cubic NaMgSb (space group No. 216) by r2SCAN => ΔHf -0.6 eV atom⁻¹
Sn6Si5Ge (space group Cm) by MACE-MPA-0 (machine-learned potential) => ΔHf 0.1 eV atom⁻¹
trigonal TiMoSi₃C₅ (space group No. 156) by vdW-DF3-opt2 => ΔHf 0.0 eV atom⁻¹
tetragonal YSbO₂F₂ (space group No. 115) by HSE06 (remark: doubtful: it includes the strain energy of another functional's geometry) => ΔHf -2.7 eV atom⁻¹
triclinic ordered Ta₀.₅Nb₃.₅Al₀.₅Ga₀.₅Ge (space group No. 1) by PBEsol => ΔHf -0.3 eV atom⁻¹
SnSi4C5 (space group P3m1) by RPA@r²SCAN => ΔHf 0.0 eV atom⁻¹
rhombohedral SrGaB₂S₆ (space group No. 148) by PBEsol => ΔHf -0.7 eV atom⁻¹
ScPdAs (space group F-43m) by RPA@r²SCAN => ΔHf -1.1 eV atom⁻¹
triclinic SrAgBr₆ (space group No. 2) by PET-OMAD-S (machine-learned potential) => ΔHf -1.0 eV atom⁻¹
rhombohedral SrIn₃ (space group No. 166) by PET-OMat-S (machine-learned potential) (remark: doubtful: it relaxed to a cell whose proportions differ from the given one's by over 8%) => ΔHf -0.3 eV atom⁻¹
rhombohedral MgLa₂HfO₆ (space group No. 148) by r2SCAN => ΔHf -3.6 eV atom⁻¹
MgAu2GeS2Se2 (space group C2) by r2SCAN => ΔHf -0.6 eV atom⁻¹